Calculated properties

Crystal & Space group & Theory & Volume [Å^3/atom] \\
\hline
La3IrPd2 & Cmmm & r2SCAN meta-GGA & 24 \\
V6FeGa & Pm-3, cubic & r2SCAN meta-GGA & 13 \\
Pd3Zn & Pmmn, orthorhombic & r2SCAN meta-GGA & 15 \\
Sr5Ca6La & Immm, orthorhombic & r2SCAN meta-GGA & 48 \\